DFT results

At the transition-state theory on r²SCAN+rVV10 level, the reaction PH2* → PH* + H* (decomposition of an adsorbed fragment; the group's H moves to a surface Si atom that is two bonds from its site) at two neighbouring top atoms (Si-PH2 and bare Si) on otherwise H-covered 4H-SiC(0001) (0.98 nm² cell) (remark: this method missed its lab check on barriers) shows a decadic logarithm of the kinetic constant for passing over the barrier, k in s⁻¹, at 1100 °C of 11.6, a decadic logarithm of the kinetic constant for passing over the barrier, k in s⁻¹, at 1350 °C of 11.8 and a decadic logarithm of the kinetic constant for passing over the barrier, k in s⁻¹, at 1600 °C of 11.9.

According to transition-state theory on HSE06-D3(BJ)//r²SCAN+rVV10, the reaction P(SiH3)3(g) → P(SiH3)2* + SiH3* (dissociative adsorption) at two bonded surface atoms (bare Si and bare Si) on otherwise H-passivated Si(110) surface (1.25 nm² supercell) (remark: r2SCAN+rVV10 missed its lab check on barriers) has a log10 k (s⁻¹) for barrier crossing from the adsorbed state, 400 °C of 11.5, a log10 k (s⁻¹) for barrier crossing from the adsorbed state, 600 °C of 11.8, a log10 k (s⁻¹) for barrier crossing from the adsorbed state, 800 °C of 11.9 and a log10 k (s⁻¹) for barrier crossing from the adsorbed state, 1000 °C of 12.1.

According to transition-state theory on RPBE//r²SCAN+rVV10, the etch step (*N)SiF3 + HF(g) + NH3(g) → *NH + NH3(g) + SiF4(g) (HF breaking the last Si-N back bond, with NH3 as the proton's relay; once the site has reacted with 2 HF) on amorphous Si3N4 with 4.3 F and 4.3 NH per nm² (at the Si that starts bonded to F at 1.57, F at 1.58, F at 1.58 and N at 1.67 Å, whose 1.67 Å bond breaks, 1.16 nm² cell) (remark: r2SCAN+rVV10 missed its lab check on barriers; its edge-sharing tetrahedra may be unusually reactive; one patch of a glass that a learned potential made; one site of one small amorphous model; the products lie above the transition state; the surface is metastable, as it has a lower form) has a log₁₀ of the surface reaction rate constant k (s⁻¹) from the adsorbed state at 25 °C of -3.5, a log₁₀ of the surface reaction rate constant k (s⁻¹) from the adsorbed state at 250 °C of 2.7 and a log₁₀ of the surface reaction rate constant k (s⁻¹) from the adsorbed state at 600 °C of 6.0.

At the transition-state theory on rev-vdW-DF2//r²SCAN+rVV10 level, the reaction H* + H* → H2(g) (recombinative desorption) at the two atoms of one dimer (In-H and P-H) on otherwise pristine InP(001)-2×4 in the mixed-dimer model (2.77 nm² supercell) (remark: r2SCAN+rVV10 missed its lab check on barriers) shows a decadic logarithm of the kinetic constant for passing over the barrier, k in s⁻¹, at 400 °C of 4.0, a decadic logarithm of the kinetic constant for passing over the barrier, k in s⁻¹, at 550 °C of 5.7 and a decadic logarithm of the kinetic constant for passing over the barrier, k in s⁻¹, at 700 °C of 6.9.

At the transition-state theory on HSE06-D3(BJ)//r²SCAN+rVV10 level, the reaction SiHCl3(g) → SiHCl2* + Cl* (dissociative adsorption) at the two atoms of one dimer (bare Si and bare Si) on Si(001)-2×1 with H background coverage around the reaction site and one As atom just beneath that site (2.36 nm² supercell) (remark: r2SCAN+rVV10 missed its lab check on barriers) shows a log10 k (s⁻¹) for barrier crossing from the adsorbed state, 800 °C of 10.2 and a log10 k (s⁻¹) for barrier crossing from the adsorbed state, 1000 °C of 10.3.

According to transition-state theory on ωB97M-V//r²SCAN+rVV10 with a CCSD(T) cluster correction, the reaction O-AlEt2* + H2O + H2O → O-AlEt(OH)* + C2H6 + H2O (co-reactant's ligand exchange; following O-H* + AlEt3 → O-AlEt2* + C2H6; the grafted Al is bonded to one O and one OH of the surface) on α-cristobalite SiO<sub>2</sub>(101) surface with a single-silanol density of 4.9 nm⁻² (1.63 nm² supercell) (remark: r2SCAN+rVV10 missed its lab check on barriers) has a log10 k (s⁻¹) for barrier crossing from the adsorbed state, 100 °C of 1.3, a log10 k (s⁻¹) for barrier crossing from the adsorbed state, 200 °C of 3.5, a log10 k (s⁻¹) for barrier crossing from the adsorbed state, 300 °C of 5.0 and a log10 k (s⁻¹) for barrier crossing from the adsorbed state, 400 °C of 6.0.

At the transition-state theory on r²SCAN+rVV10 level, the reaction BH2* → BH* + H* (decomposition of an adsorbed fragment; the group's H moves to a surface Ge atom that is three or more bonds from its site, and its B atom bonds to a surface Ge atom that is bonded to its site) at the two atoms of one dimer (Ge-BH2 and Ge-H) on otherwise clean silicon (001)-(2×1) surface whose top atomic layer is germanium (2.36 nm² supercell) (remark: this method missed its lab check on barriers; the surface rearranged as it relaxed) shows a decadic logarithm of the kinetic constant for passing over the barrier, k in s⁻¹, at 400 °C of 1.1, a decadic logarithm of the kinetic constant for passing over the barrier, k in s⁻¹, at 600 °C of 3.9, a decadic logarithm of the kinetic constant for passing over the barrier, k in s⁻¹, at 800 °C of 5.6 and a decadic logarithm of the kinetic constant for passing over the barrier, k in s⁻¹, at 1000 °C of 6.8.

According to transition-state theory on rev-vdW-DF2//r²SCAN+rVV10, the ligand transfer F* + SiHCl(CH3)2 → H* + SiFCl(CH3)2, which hands H to a top Al atom (originally bonded to 3 O and 3 F) on fluorinated α-Al<sub>2</sub>O<sub>3</sub>(0001), θ(F) = 15.3 nm⁻² (1.37 nm² supercell) (remark: r2SCAN+rVV10 missed its lab check on barriers) has a log10 k (k in s⁻¹) at 150 °C, starting from the adsorbed state of -22.7, a log10 k (k in s⁻¹) at 250 °C, starting from the adsorbed state of -15.9 and a log10 k (k in s⁻¹) at 350 °C, starting from the adsorbed state of -11.4.

According to transition-state theory on HSE06-D3(BJ)//r²SCAN+rVV10, the reaction H* + H* → H2(g) (recombinative desorption) at neighbouring atoms of two dimers in one row (Ge-H and Sn-H) on otherwise unpassivated Ge(001)-(2×1) (2.56 nm² supercell) (remark: r2SCAN+rVV10 missed its lab check on barriers) has a decadic logarithm of the kinetic constant for passing over the barrier, k in s⁻¹, at 300 °C of 2.1, a decadic logarithm of the kinetic constant for passing over the barrier, k in s⁻¹, at 400 °C of 3.7 and a decadic logarithm of the kinetic constant for passing over the barrier, k in s⁻¹, at 500 °C of 5.0.

According to transition-state theory on rev-vdW-DF2//r²SCAN+rVV10, the etch step *PtCl + *Cl → PtCl2(g) (the Pt is an adatom, and takes Cl from the terrace) on Pt(111) with 0.9×10¹⁴ Cl/cm² on its terrace (1.07 nm² supercell) (remark: not checked against measurements; its electronic state is in doubt; the products lie above the transition state; the saddle may be that of another motion) has a decimal logarithm of the rate constant for surmounting the barrier (s⁻¹) at T = 25 °C of 9.9, a decimal logarithm of the rate constant for surmounting the barrier (s⁻¹) at T = 250 °C of 11.3 and a decimal logarithm of the rate constant for surmounting the barrier (s⁻¹) at T = 600 °C of 12.0.

According to transition-state theory on HSE06-D3(BJ)//r²SCAN+rVV10, the reaction Mg (adatom) + Al (top layer) → Mg (top layer) + Al (adatom) (an adatom's exchange into the top layer) on clean AlN(11-20) (1.07 nm² cell) (remark: not checked against measurements) has a decadic logarithm of the kinetic constant for passing over the barrier, k in s⁻¹, at 1100 °C of 6.9, a decadic logarithm of the kinetic constant for passing over the barrier, k in s⁻¹, at 1350 °C of 7.8 and a decadic logarithm of the kinetic constant for passing over the barrier, k in s⁻¹, at 1600 °C of 8.5.

According to transition-state theory on r²SCAN+rVV10, the reaction F* + H* → HF (ligand's removal by adsorbed hydrogen; following HF → F* + H*) on uncovered Rh(111) surface (0.99 nm² supercell) (remark: not checked against measurements; r2SCAN+rVV10's magnetism here may be an artefact) has a decadic logarithm of the kinetic constant for passing over the barrier, k in s⁻¹, at 100 °C of 1.2, a decadic logarithm of the kinetic constant for passing over the barrier, k in s⁻¹, at 200 °C of 3.8, a decadic logarithm of the kinetic constant for passing over the barrier, k in s⁻¹, at 300 °C of 5.5 and a decadic logarithm of the kinetic constant for passing over the barrier, k in s⁻¹, at 400 °C of 6.8.

According to transition-state theory on RPBE//r²SCAN+rVV10, the reaction Cl* + H* → HCl(g) (recombinative desorption) at the two atoms of one dimer (Si-Cl and Si-H) on Si(001) 2×1 surface, H-terminated away from the reaction site, with one Sb atom in the nearest top-layer site of the same kind not bonded to the reaction site (Sb left uncapped by H, simulation cell 2.36 nm² in area) (remark: r2SCAN+rVV10 missed its lab check on barriers; the products lie above the transition state; the saddle may be that of another motion) has a decadic logarithm of the kinetic constant for passing over the barrier, k in s⁻¹, at 400 °C of -4.2, a decadic logarithm of the kinetic constant for passing over the barrier, k in s⁻¹, at 600 °C of 0.2, a decadic logarithm of the kinetic constant for passing over the barrier, k in s⁻¹, at 800 °C of 3.0 and a decadic logarithm of the kinetic constant for passing over the barrier, k in s⁻¹, at 1000 °C of 4.8.

At the transition-state theory on RPBE//r²SCAN+rVV10 level, the reaction H* + H* → H2(g) (recombinative desorption) at the two atoms of one dimer (Si-H and Si-H) on H-covered pseudomorphic Si<sub>0.25</sub>Ge<sub>0.75</sub>(001)-2×1 with the in-plane lattice of Si, film strain −3.0% (2.36 nm² supercell) (remark: r2SCAN+rVV10 missed its lab check on barriers; one random arrangement of the alloy) shows a decadic logarithm of the kinetic constant for passing over the barrier, k in s⁻¹, at 300 °C of -7.7, a decadic logarithm of the kinetic constant for passing over the barrier, k in s⁻¹, at 400 °C of -4.5 and a decadic logarithm of the kinetic constant for passing over the barrier, k in s⁻¹, at 500 °C of -2.2.

At the transition-state theory on RPBE//r²SCAN+rVV10 level, the reaction O-H* + O-Hf(NEtMe)3* → (O)2Hf(NEtMe)2* + HNEtMe (later ligand exchange; following O-H* + Hf(NEtMe)4 → O-Hf(NEtMe)3* + HNEtMe; the grafted Hf is bonded to two O of the surface) on monoclinic HfO<sub>2</sub>(-111) ALD starting surface with 2.3 terminal hydroxyls and 2.3 bridging hydroxyls (OH) per nm² (1.31 nm² supercell) (remark: r2SCAN+rVV10 missed its lab check on barriers; a higher saddle may lie on the way; the products lie above the transition state) shows a decadic logarithm of the kinetic constant for passing over the barrier, k in s⁻¹, at 100 °C of 2.6, a decadic logarithm of the kinetic constant for passing over the barrier, k in s⁻¹, at 200 °C of 4.9, a decadic logarithm of the kinetic constant for passing over the barrier, k in s⁻¹, at 300 °C of 6.4 and a decadic logarithm of the kinetic constant for passing over the barrier, k in s⁻¹, at 400 °C of 7.4.

At the transition-state theory on RPBE//r²SCAN+rVV10 level, the reaction H* + H* → H2(g) (recombinative desorption) with one atom from each of two neighbouring top atoms that aren't dimerised (GeH-H and GeH-H) on Ge(001)-(2×1):H at an in-plane strain of +1.5% (2.64 nm² supercell) (remark: r2SCAN+rVV10 missed its lab check on barriers; a lower path may exist) shows a decadic logarithm of the kinetic constant for passing over the barrier, k in s⁻¹, at 300 °C of -0.2, a decadic logarithm of the kinetic constant for passing over the barrier, k in s⁻¹, at 400 °C of 2.1 and a decadic logarithm of the kinetic constant for passing over the barrier, k in s⁻¹, at 500 °C of 3.9.